HCOOH(ads) → HCOO(ads) + H(ads) on Mo(110) at a F precoverage of 10.7 nm⁻², 1.12 nm² cell
functional: harmonic transition-state theory on RPBE//rev-vdW-DF2
remark: the layer has a lower arrangement that the search missed; the barrier may be too high, as the path starts above the reactants' lowest state; any barrier to entering the layer is left out
log10 of the reactive sticking coefficient at 300 °C, neglecting site blocking by the layer: -6.2

reaction HCOOH* → HCO* + OH* on Ru(0001) precovered with 1.3 (EtCp) per nm², 1.59 nm² cell
functional: harmonic transition-state theory on r²SCAN+rVV10//rev-vdW-DF2
remark: the same calculation in rev-vdW-DF2 missed its lab check on clean surfaces' barriers; any barrier to entering the layer is left out
log10 of the reactive sticking coefficient at 300 °C, neglecting site blocking by the layer: 0.0

reaction Rh(cod)(Cp)* → Rh(cyclo[CH2CH2CHCHCH2CHCHCH])(Cp)* + H* on Rh(111) precovered with 10.2 H per nm², 1.57 nm² cell, cod: 1,5-cyclooctadiene
functional: harmonic transition-state theory on RPBE//rev-vdW-DF2
remark: any barrier to entering the layer is left out; may be too fast, as any rise to the separated fragments isn't counted
log10 of the reactive sticking coefficient at 300 °C, neglecting site blocking by the layer: -13.3

H abstraction from adsorbed SiH3OC(CH3)(CHC(CH3)(O)), giving SiH2OC(CH3)(CHC(CH3)(O))* + H*, on Ir(111)
functional: harmonic transition-state theory on rev-vdW-DF2
remark: this method missed its lab check on barriers; the barrier may be far too high, as the path may not begin at the reactant's lowest pose; it probably has a faster way to split; no saddle was found on the path; further bonds break past the saddle
log10 of the reactive sticking coefficient at 300 °C: 0.0

reaction Cu(acac)2* → Cu(CH3C(O)CHC(CH2)O)(acac)* + H* on Al-terminated θ-CuAl2(001) precovered with 5.5 C2H5 per nm², 1.83 nm² cell, acac: acetylacetonate
functional: harmonic transition-state theory on r²SCAN+rVV10//rev-vdW-DF2
remark: the same calculation in rev-vdW-DF2 missed its lab check on clean surfaces' barriers; the surface itself rearranges; the layer rearranges into a higher form than its reference, and a lower one may exist; may be too fast, as any rise to the separated fragments isn't counted
log10 of the reactive sticking coefficient at 300 °C, neglecting site blocking by the layer: -11.4